Computed values

polar orthorhombic (Pca21) Hf0.75Zr0.25O2 with Al on 12.5% of the cation sites and compensating vacancies on 3.12% of the O sites, stress-free, one quasi-random Hf21Zr7Al4O62 cell, single domain, axis 1 the long one and 3 along the polarization as counted from fluorite by DFT (PBEsol) (remark: not checked against measurements; uncertain, as one strain is very soft) -> 33 component of the piezoelectric strain tensor d -5.4 pm/V, 31 component of the piezoelectric strain tensor d -6.5 pm/V, 32 component of the piezoelectric strain tensor d -0.9 pm/V, 15 component of the piezoelectric strain tensor d -4.3 pm/V, 24 component of the piezoelectric strain tensor d 7.2 pm/V
La-substituted wurtzite Al₀.₆₇Sc₀.₃₃N (16.7% cation-site substitution), (0001) film, -2% biaxial strain, one Al₂₄Sc₁₆La₈N₄₈ SQS by r2SCAN+rVV10 (remark: this method missed its lab check) -> electromechanical coupling coefficient k_t² 7.9 %
IrBi₂ (space group P2₁/c), r2SCAN-relaxed structure, b < a < c by PBEsol + Boltzmann transport with a constant mean free path (remark: the same calculation in r2SCAN missed its lab check; without dispersion, so weakly bound layers or chains may lie too far apart; so anisotropic that a polycrystal's value can lie far from the mean) -> 295 K ordinary Hall coeff. (low field, avg. over directions, − for electrons, + for holes) -3.87 ×10⁻¹⁰ m³/C
GaN(101̄0) with NH₂ on every surface Ga and H on every surface N, one per atom, reaction N-GaMe2* + H → N-GaMe(CH2)* + H2 (hydrogen abstraction by a radical; following N-H* + GaMe3 → N-GaMe2* + CH4; the grafted Ga is bonded to one N and one NH2 of the surface), 0.99 nm² surface cell by r2SCAN+rVV10 -> transition-state Bader charge of the reacting C atom -0.50 e
TaSi₂ (tantalum disilicide) (space group P6₂22), one F atom captured by the Ta monovacancy, F adjacent to 2 Si by DFT (r2SCAN) (remark: not checked against measurements) -> ZPE-uncorrected E_bind(F_i–vacancy) with attraction taken as positive 2.37 eV, binding energy Eb between the vacancy and the F interstitial (zero-point vibrations included, positive if binding is favourable) 2.40 eV
bare amorphous InGaZnO₄ substrate, In atom (bonded to 3 C, and to O of the surface) of intact adsorbed InEt3, 0.86 nm⁻² coverage by HSE06 ΔSCF on r2SCAN+rVV10 geometries (remark: its lab check passed, but had no case like this; one small patch, and a learned potential made the glass; at best metastable, as a reacted form is lower) -> XPS chemical shift of In 3d5/2 from the substrate component -0.94 eV
CH₂CHCHCO* + O* -> CHCHCHCO* + OH* on Ru (0001) by optB88-vdW//rev-vdW-DF2 (remark: the same calculation in rev-vdW-DF2 missed its lab check) -> Ea relative to separately adsorbed reactants 1.80 eV
the aqueous cleavage of the Si-N bond of Si(OH)3-N(SiH3)2 (a cluster model of silicon nitride) by NH3, 3 further explicit waters, etchant at 1 mol/L, associative path by LC-ωPBE-D3(BJ)/SMD//B3LYP-D4 (remark: this method missed its lab check; in ωB97M-V/SMD it lies below a neighboring minimum, so is no barrier from that side) -> ΔG(isolated reactants → transition state 2) for cleavage of the Si–N bond at 25 °C 89.3 kJ/mol
hcp cobalt, V_Co-Mn_Co associate, lowest-energy structure on the migration pathway by DFT (PBEsol) (remark: a rival form or path lies close; a doubtful electronic state; the same calculation in RPBE missed its lab check) -> V_rel -4.0 Å3
aqueous wet-etch step in which HF breaks the Ge-H bond of GeH(GeH₃)₂-H (a cluster model for germanium), 1 further explicit water, etchant at 1 mol/L, direct path with no adduct by ωB97M-V/C-PCM//B3LYP-D4 (remark: this method missed its lab check; the change with temperature is unreliable; ωB97M-V's barriers for Ge and SiGe are far above those from measured etch rates) -> common logarithm of the transition-state theory (TST) rate per bond per second in 1 molar etchant at 80 °C -14.4
C diffusion along the Σ5(210)[001] symmetric tilt GB in bcc Nb by DFT (PBEsol) (remark: the same calculation in r2SCAN missed its lab check) -> ΔE_sub of C relative to the most stable C state there 1.34 eV, E(C_i) − E(most stable C state there) 0.00 eV
gas-phase dissociation Ta(OEt)3 → Ta(OEt)2 + OEt by ωB97M-V//ωB97X-D3(BJ) (remark: not checked against measurements; a ground state's spin is unsure; a structure keeps a stray imaginary mode) -> 0 K bond dissociation energy 4.71 eV
α-cristobalite SiO2(101) with 4.9 single silanols per nm², reaction O-SiMe2(NMe2)* + OH → O-SiMe2(NMeCH2)* + H2O (hydrogen abstraction by a radical; following O-H* + SiMe2(NMe2)2 → O-SiMe2(NMe2)* + HNMe2; the grafted Si is bonded to one O of the surface), 1.63 nm² cell by HSE06-D3(BJ)//r2SCAN+rVV10 (remark: not checked against measurements) -> E(separated products) − E(separated reactants) -1.03 eV, ΔE_rxn from the separated reactants to the adsorbed products, prior to desorption -1.28 eV, desorption energy of the volatile product 0.24 eV
Gd-substituted wurtzite GaN (33.3% cation-site substitution), (0001) film, -1% biaxial strain, one Ga₃₂Gd₁₆N₄₈ SQS by DFT-LDA (remark: not checked against measurements) -> vL along c at constant D 5.89 km s⁻¹
4H-SiC(0001) with a full monolayer of hydrogen atop the surface silicon atoms, O atom (in H3O4Ru; bonded to H and Ru, and to Si of the surface; O-Ru 2.25 Å, O-surface Si 1.70 Å) of reacted RuO4 (split into ORu (on C and Si) and 3 × OH (with H from the slab, on Si)), 1.02 nm⁻² coverage by HSE06 ΔSCF on r2SCAN+rVV10 geometries (remark: not checked against measurements; other products may be lower) -> O 1s BE shift (reference: O attached to Ru in RuO₄ vapor) -1.44 eV
reaction Ti(C2H4)CpCl2* → TiCpCl2* + C2H4* on Al-terminated Al3Ti(110) by RPBE//rev-vdW-DF2 (remark: the top lies below the separated reactants or products) -> Ea from the adsorbed reactant -0.02 eV
Zn–O cleavage by HCl(aq) in Zn(OH)(H₂O)₂–OIn(OH)₂(H₂O) (In, Ga, Zn or Sn oxide model cluster, e.g. for IGZO or ITO), route starting with metal binding of the new group, in 1 M pre-associated etchant with 3 extra explicit solvent waters by PBE0-D3(BJ)/SMD//B3LYP-D4 (remark: this method missed its lab check; the metal has fewer neighbors than in many solids, so may react far more easily than its film; the metal may hold too few waters; ωB97M-V's barriers on metals are below measured ones; forms with a further bridge, which can be much lower, were left out) -> ΔG‡ at 25 °C (maximum rise in G from the reactants or any prior minimum) 31.5 kJ/mol, base-10 logarithm of the per-bond Eyring rate in s⁻¹ at 25 °C and a pre-associated etchant concentration of 1 mol L⁻¹ 7.3
rutile-type TiO₂ with 1 substitutional Al on the Ti sublattice and 1 interstitial H per 8-formula-unit cell, most stable candidate in the search, (101) layer of P1 symmetry locked in plane to the MoO₂ lattice, rutile prototype axes by DFT (PBEsol) (remark: not checked against measurements; for one orientation of the dopants; the cell is polar, so this may be a frozen ferroelectric's response; undoped rutile TiO2 comes out much too soft; includes local shifts around the defects) -> formal-charge ionic polarization 23.6 μC cm⁻²
non-crystalline In-Ga oxide of metal composition In:Ga = 2:1, Ga atom (neighbours O at 1.84, 1.86, 1.88 and 2.19 Å; H at 2.05 Å; nearest metal Ga at 2.88 Å; 1.93 Å from the defect) at an O vacancy holding one H (charge 0; as H on metal; the missing O was bonded to 2 In and 2 Ga; nearest metals Ga at 1.9 Å, Ga at 2.1 Å, In at 2.2 Å, In at 2.6 Å and Ga at 3.4 Å) by DFT (r2SCAN) (remark: not checked against measurements; a learned potential made the glass; it may ionize in a larger cell; this method's Ga and In couplings were 30 to 70% too small in two measured radicals; the isotropic part lacks core polarization; this form is never the stable one in HSE06) -> ⁶⁹Ga isotropic HFC constant 365 MHz, smallest-magnitude principal value of the ⁶⁹Ga hyperfine tensor 346 MHz, principal ⁶⁹Ga HFCC (middle in magnitude) 347 MHz, ⁶⁹Ga hyperfine coupling Azz (largest-magnitude principal value) 401 MHz
the gas-phase reaction IrI3 + NH3 → IrI2(NH2) + HI by transition-state theory on ωB97M-V//PBE0-D3(BJ) (remark: not checked against measurements; unsure, as CCSD(T) disagrees; a ground state's spin is unsure; the products need a change of spin; the barrier from the reactants' complex may be much higher) -> log10(k_obs/s⁻¹) under pseudo-first-order conditions, 100 Pa co-reactant, 200 °C -2.9, log10(k_obs/s⁻¹) under pseudo-first-order conditions, 100 Pa co-reactant, 300 °C -1.9, log10(k_obs/s⁻¹) under pseudo-first-order conditions, 100 Pa co-reactant, 400 °C -1.1
Mg₂Pb (magnesium plumbide) (space group Pnma), r2SCAN-relaxed structure, b < a < c by DFT (r2SCAN) -> average carrier speed at the Fermi level 7.45 ×10⁵ m/s
TaC (tantalum carbide) (space group Fm3̄m), Cl hopping between interstitial positions, at rest Cl takes a site of C and pushes that atom out, under 1 bar of Cl2, as if the solution stayed dilute and no compound formed by RPBE + harmonic transition-state theory on rescaled r2SCAN geometries and vibrations (remark: not checked against measurements; the small cell strains the interstitial, raising its energy; the small cell strains the saddle, raising its energy; a lower path may have been missed) -> log10 permeability in atoms/(m·s) at 100 °C -142.0, log10 permeability in atoms/(m·s) at 400 °C -70.9, log10 permeability in atoms/(m·s) at 800 °C -37.9
Σ5 (210)[001] symmetric tilt grain boundary in rock-salt MgO by DFT (PBEsol) (remark: from thin grains and few k-points, so it can be tenths of an eV off) -> theoretical E_gap 3.56 eV
La:Hf₀.₅Zr₀.₅O₂ in the antipolar Pbca phase, 12.5 cation% La, with compensating V_O on 3.12% of O sites, cell and ions relaxed to zero stress, single Hf₁₄Zr₁₄La₄O₆₂ SQS cell by DFT-LDA (remark: not checked against measurements) -> ΔE relative to the polar Pca2_1 phase -1.9 meV per formula unit
reaction SiI₃(g) + e⁻ → SiI₂⁻(g) + I(g) by CCSD(T)//ωB97X-D3(BJ) (remark: not checked against measurements) -> 0 K thermochemical threshold energy -0.32 eV
clean NiAl(110) surface, F atom (bonded to 2 Al of the surface) of reacted ClF3 (split into Cl (on Al and Ni) and 3 × F (on Al)), 1.08 nm⁻² coverage by PBEsol ΔSCF on r2SCAN+rVV10 geometries (remark: its lab check passed, but had no case like this; other products may be lower) -> F 1s core-level binding energy relative to EF (calibrated against one experimental peak) 685.34 eV
zinc blende boron nitride, O_N center, [defect] = 1×10²⁰ cm⁻³, q = +1, ignoring scattering from mobile carriers by HSE06 (partly with r2SCAN force constants) + T-matrix and Boltzmann transport (remark: the same calculation in r2SCAN missed its lab check on dopants that give free carriers; the defect's scattering is probably a little low) -> lattice contribution to the thermal conductivity at 200 K 1520 W/m·K, lattice contribution to the thermal conductivity at 400 K 533 W/m·K, lattice contribution to the thermal conductivity at 600 K 386 W/m·K
an isolated pair of neutral Co and Nb atoms, lowest electronic state found, head-on collision, by centre-of-mass energy by scalar-relativistic PBE0 (remark: not checked against measurements) -> closest-approach distance at 1000 eV 0.597 Å, closest-approach distance at 3000 eV 0.4171 Å
gaseous CoCp(CO), name: carbonyl(cyclopentadienyl)cobalt by PBE0-D3(BJ)//ωB97X-D3(BJ) (remark: a ground state's spin is unsure) -> first adiabatic ionization energy 7.27 eV
tetragonal (P42/nmc) Hf0.5Zr0.5O2 with Be on 3.12% of the cation sites and compensating vacancies on 1.56% of the O sites, clamped to the polar phase's (001) plane at +2% biaxial strain, in its own lowest orientation, one quasi-random Zr16Hf15BeO63 cell by HSE06 on r2SCAN+rVV10 geometries (remark: not checked against measurements; the tetragonal cell is distorted, and is tetragonal only on average) -> theoretical energy gap (counting any defect levels) 5.71 eV
amorphous In-Zn oxide (In:Zn = 1:5), O atom (bonded to 4 Zn; 3.21 Å from the defect) at an O vacancy (charge 0; the missing O was bonded to 1 In and 3 Zn; nearest metals Zn at 1.6 Å, Zn at 1.7 Å, In at 2.2 Å, Zn at 2.6 Å and Zn at 3.1 Å) by DFT (r2SCAN) (remark: such values missed their lab check; a learned potential made the glass) -> ¹⁷O NMR quadrupolar coupling parameter C_Q -2.10 MHz, asymmetry parameter η of the electric field gradient tensor 0.89
Ga₂O₃ (gallium oxide) (space group C2/m), β-gallia type, b < c < a setting, β = 104°, biaxially strained with εxx = εyy ≥ 0 and σzz = 0, z normal to (010) by DFT (r2SCAN) (remark: not checked against measurements; in r2SCAN an instability sets in before the peak) -> biaxial σ_ideal (true stress, first peak) 23.0 GPa, engineering strain at the ideal biaxial strength 9 %, ideal-strength-to-biaxial-modulus ratio 0.062